DFT results

When a Ga atom (bonded to 4 O; 3.61 Å from the defect) at interstitial H (charge -1; as a hydroxyl; nearest metals Ga at 2.4 Å, Zn at 2.5 Å, Zn at 2.5 Å, Zn at 2.9 Å and Ga at 3.1 Å) in low-density a-InGaZnO4 (ρ = 5.53 g/cm³) is calculated with LAK on r2SCAN geometries (remark: such values missed their lab check; a learned potential made the glass; it may ionize in a larger cell; metals trap two of the electrons, and in HSE06 such forms are almost never as stable as charge +1; includes a lasting rearrangement of the glass), the quadrupole coupling C_Q of ⁷¹Ga is 7.4 MHz.